Simulation summary

compound  symmetry  system  theory  εzz (z normal to the (0001) plane) [%]
GeSi₃  P3m1  biaxially strained by +1.6% in the (0001) plane  DFT-PBEsol  -0.519
CaZn2Sb2  P-3m1  -1% biaxial strain in the (0001) plane  DFT-r2SCAN  0.626
InAlN₂  R3m  biaxially strained by +0.8% in the (0001) plane  DFT-PBEsol  -0.409
MgGeN₂  P3m1  biaxially strained by +0.75% in the (0001) plane  DFT-PBEsol  -0.364
BeZnSe2  R3m  +0.5% biaxial strain in the (0001) plane  DFT-PBEsol  -0.273
wurtzite AlN  P63mc  +2% biaxial strain in the (0001) plane  DFT-PBEsol  -1.261
Y2C  R-3m  +3% biaxial strain in the (0001) plane  DFT-PBEsol  -1.275
Ba2N  R-3m  -2.4% biaxial strain in the (0001) plane  DFT-r2SCAN  0.756
Ti₂AlC MAX phase  -  biaxially strained by -2% in the (0001) plane  DFT-PBEsol  0.942
AlBN₂  R3m  biaxially strained by +1.5% in the (0001) plane  DFT-PBEsol  -0.419
AlBAs₂  R3m  biaxially strained by -0.75% in the (0001) plane  DFT-PBEsol  0.291
α-Mg₃Sb₂  -  biaxially strained by +1.5% in the (0001) plane  DFT-r2SCAN  -0.755
NaNCO  R3m  +1.5% biaxial strain in the (0001) plane  DFT-r2SCAN  -0.698
ScAgSe₂  P3̄m1  biaxially strained by +0.75% in the (0001) plane  DFT-PBEsol  -0.680
SrHgO₂  R3̄m  biaxially strained by -0.75% in the (0001) plane  DFT-r2SCAN  0.401
anti-NiAs-type NbN  -  biaxially strained by +1% in the (0001) plane  DFT-PBEsol  -0.541